First-principles data

We ran PET-MAD-S 1.6 (machine-learned potential) on rock-salt YN (space group Fm-3m) and found that its bulk elastic modulus is 149 GPa.
We ran r2SCAN on 2H-VTe2 (space group P6_3/mmc) (remark: doubtful: it includes the strain energy of another functional's geometry) and found that its formation energy from the elements is -0.41 eV atom⁻¹.
We ran r2SCAN on Co3NiSi4 (space group R3) and found that its lattice constant a is 6.212 Å, its lattice parameter c is 7.640 Å, its density ρ is 6.787 g cm⁻³, its mean nearest-neighbour distance is 2.303 Å and its average distance from Ni to its 13 nearest neighbors is 2.518 Å.
We ran PBEsol on monoclinic Pt3TiSi4 (space group Pm) and found that its electronic density of states near the Fermi level (within about 0.4 eV) is 0.496 states/eV per atom.
When a neutral vacant N site (site 1 of 2) in orthorhombic Hf4CN3 (space group Cmmm) (pure-element reservoirs, 32-atom supercell) is calculated with PBEsol, the formation energy is 3.28 eV.
We ran PBE on neutral interstitial O in cubic Si (space group Ia-3) (pure-element reservoirs, 32-atom supercell) (remark: doubtful: it includes the strain energy of another functional's geometry) and found that its formation energy is -2.72 eV.
We ran PBEsol on neutral antisite Zr on the Ti sublattice (site 3 of 3) in monoclinic ordered Zr0.25Ti0.75O2 (space group Cm) (36-atom supercell) and found that its theoretical widest band gap in the vicinity of the Fermi level is 2.400 eV and its theoretical E_gap (HOMO-LUMO) is 2.400 eV.
When the (110) surface plane of tetragonal Cu2TiMg (space group P4/mmm) (4.4 Å thick film) is calculated with PBE, the workfunction is 3.93 eV.